First-principles data

Y2Ni2Ga in Immm, No. 71 by r2SCAN → σ_abs/V for a small spherical nanoparticle in water at λ = 400–700 nm 19 μm²/μm³, σ_abs/V for a small spherical nanoparticle in water at λ = 700–1350 nm 5.6 μm²/μm³
KZn4SbO7 in P63mc by r2SCAN → minimum zinc–oxygen bond distance d_min 1.91 Å, minimum antimony–oxygen bond distance d_min 2.00 Å, minimum potassium–oxygen bond distance d_min 3.05 Å
CrRh5As in P4/mmm, No. 123 by r2SCAN → occupation n_4p per As atom 3.4, occupied As 4p band center relative to the Fermi level -5.13 eV
LaCu4AsP2 in P4/nmm, No. 129 by r2SCAN → Cu quadrupolar coupling constant CQ (absolute value) 5.47 MHz, highest pure quadrupole resonance frequency of copper 2.77 MHz, principal EFG component Vzz at the P site 8.11 ×10²¹ V/m², P quadrupolar asymmetry parameter ηQ 0.49
Hf2Rh3In in P-3m1, No. 164 by r2SCAN → ΔEf -0.86 eV per atom
SbO(PO4) in Fddd by r2SCAN → occupation n_2p per O atom 5.0, mean energy of the filled oxygen 2p states measured from the valence band edge -2.52 eV
ZnPt12O16 in Fm-3, No. 202 by r2SCAN → elastic constant C11 349 GPa, elastic constant C12 178 GPa, elastic constant C44 56.3 GPa
HfPd2Pt in I4/mmm, No. 139 by r2SCAN → occupation n_5d per Hf atom 2.8, occupied Hf 5d band center relative to the Fermi level -3.08 eV, occupation n_4d per Pd atom 9.2, occupied Pd 4d band center relative to the Fermi level -2.98 eV, occupation n_5d per Pt atom 9.0, occupied Pt 5d band center relative to the Fermi level -3.30 eV
Sr2CoPdN in P4/mmm by r2SCAN → average Bader volume per Sr atom 18.4 Å3, average Bader volume per Co atom 18.5 Å3, average Bader volume per Pd atom 32.6 Å3, average Bader volume per N atom 14.4 Å3
LiClO4·H2O in C2/c, No. 15 by r²SCAN shifted to the HSE06 gap → long-wavelength index of refraction 1.56, optical dielectric constant 2.44, real refractive index (589 nm) 1.57, static electronic birefringence 0.028, Δn at 589 nm 0.029, Abbe value 80
In3AsSe6 in P-1 by r²SCAN+rVV10 → B0 26 GPa
K3Gd(BO3)2 in Pnnm, No. 58 by r2SCAN → me* along a 0.43 m₀, electron effective mass along b 0.68 m₀, effective electron mass in the c direction 0.68 m₀
Cu6ScO8 in Fm-3m, No. 225 by r2SCAN → saturation magnetic polarisation Js 0.057 T, spin polarization of the density of states at the Fermi level 3 %
CoOBr2 in Immm, No. 71 by r²SCAN+U+rVV10 → ΔEf -0.34 eV per atom
BiOSe in I4/mmm, No. 139 by r2SCAN → electron density-of-states effective mass 0.52 m₀, effective DOS Nc (T = 300 K) 9.4e+18 per cm³, energy separation to the next conduction band 0.65 eV, effective mass of a hole (m*h) 0.70 m₀, mh* (DOS) 3.4 m₀, effective DOS Nv (T = 300 K) 1.6e+20 per cm³
Ti2PdAl3 in P6_3/mmc, No. 194 by r2SCAN → magnetization M 0.43 μB per atom